DFT results

Within GGA-PBE, a (11-20)-oriented trigonal InGaAsSb surface in P3m1 (6.5 Å thick) is found to have an E_surf of 0.30 J/m². a (100)-oriented tetragonal Ba2SnPbO6 surface in I4/m (8.9 Å thick) was studied in GGA-PBEsol, where its E_surf equals 0.97 J/m². a (100)-oriented monoclinic FeCo4 surface in C2/m (7.1 Å thick) was studied in GGA-PBE (remark: doubtful: it includes the strain energy of another functional's geometry), where its E_surf equals 2.84 J/m². Within GGA-PBE, a (10-10)-oriented NiAs-type PtSb surface in P6_3/mmc (3.7 Å thick) is found to have an E_surf of 0.57 J/m². The (100) surface plane of monoclinic magnesium metasilicate (MgSiO3) in C2/m (15.5 Å thick) was studied in GGA-PBEsol, where its E_surf equals 1.13 J/m². Within GGA-PBE, a (100)-oriented cotunnite-type calcium hydride surface (5.9 Å thick) is found to have an E_surf of 0.55 J/m². a (11-20)-oriented hexagonal ZrTiN2 surface in P-6m2 (6.1 Å thick) was studied in r²SCAN, where its E_surf equals 2.48 J/m². a (010)-oriented monoclinic Rb2Cs2Se3S3 surface in Cm (11.9 Å thick) was studied in PET-MAD-S 1.6 (machine-learned potential), where its E_surf equals 0.24 J/m².